r2SCAN and r2SCAN+rVV10 gives CsSnSe3 [P-1] a highest polar longitudinal frequency of 258 cm-1.

r2SCAN predicts that GdScS3 [Pnma] (at 300 kelvin) has a lattice thermal conductivity within one 100 nm grain (a) of 1.6 W/(m K), a lattice thermal conductivity within one 100 nm grain (b) of 1.7 W/(m K) and a lattice thermal conductivity within one 100 nm grain (c) of 1.5 W/(m K).

HSE06+SOC predicts that n-type conduction in Hf2Ni2GaSb [I-42d] has a highest power factor over relaxation time (300 K) of 13 ×10¹⁰ W/(m K² s), a highest power factor over relaxation time (600 K) of 33 ×10¹⁰ W/(m K² s) and a highest power factor over relaxation time (900 K) of 57 ×10¹⁰ W/(m K² s).

r2SCAN+rVV10 and r2SCAN gives Ba2LaAlS5 [Cmc21] (remark: signs depend on the cell's orientation) a piezoelectric strain coefficient (d15) of 1.1 pC/N, a piezoelectric strain coefficient (d24) of 3.6 pC/N, a piezoelectric strain coefficient (d31) of -1.0 pC/N, a piezoelectric strain coefficient (d32) of 6.9 pC/N and a piezoelectric strain coefficient (d33) of -4.3 pC/N.

HSE06+SOC predicts that n-type conduction in Ag2ZnSiTe4 [I-42m] has a Seebeck coefficient at 900 K (doping 1e+18 per cm³) of -484 μV/K, a Seebeck coefficient at 900 K (doping 1e+19 per cm³) of -327 μV/K and a Seebeck coefficient at 900 K (doping 1e+20 per cm³) of -172 μV/K.

r2SCAN gives Gd3Cu3Sb4 [I-43d] (at 600 kelvin) a frequency below which heat is carried in 100 nm grains (50%) of 42 cm-1 and a frequency below which heat is carried in 100 nm grains (90%) of 115 cm-1.

r2SCAN gives SrNiGe2 [Cmcm] a mean phonon frequency (Sr) of 127 cm-1, a mean phonon frequency (Ni) of 168 cm-1 and a mean phonon frequency (Ge) of 146 cm-1.

r2SCAN predicts that Sr2InGaS5 [Cmc21] has a nearest neighbours (Ga–S) of 2.23 Å, a nearest neighbours (In–S) of 2.50 Å and a nearest neighbours (Sr–S) of 2.98 Å.